Calculated properties

Q: What does RPBE give for Zn_Ti in TiSi₂ (titanium disilicide) [No. 70] (lattice parameters ordered a < b < c) (remark: not checked against measurements)?
A: The formation energy relative to the most stable Zn site in the extreme Ti-rich limit, where a native defect has zero formation energy is 3.10 eV, the formation energy relative to the most stable Zn site in the extreme Si-rich limit, where a native defect has zero formation energy is 0.00 eV and the ΔEf relative to the most stable Zn site (midpoint chemical potentials) is 0.58 eV.

Q: What does r²SCAN give for Zn on Si's site in NiSi [Pnma] (remark: not checked against measurements)?
A: The formation energy relative to the most stable Zn site in the extreme Ni-rich limit, where a native defect has zero formation energy is 0.00 eV, the formation energy relative to the most stable Zn site in the extreme Si-rich limit, where a native defect has zero formation energy is 1.10 eV and the ΔEf relative to the most stable Zn site (midpoint chemical potentials) is 0.00 eV.

Task: estimate the RPBE result for Zn_Al in Al₃Sc (scandium trialuminide) [No. 221] (remark: not checked against measurements).
Answer: formation energy relative to the most stable Zn site in the extreme Al-rich limit, where a native defect has zero formation energy 0.00 eV, formation energy relative to the most stable Zn site in the extreme Sc-rich limit, where a native defect has zero formation energy 0.00 eV and ΔEf relative to the most stable Zn site (midpoint chemical potentials) 0.00 eV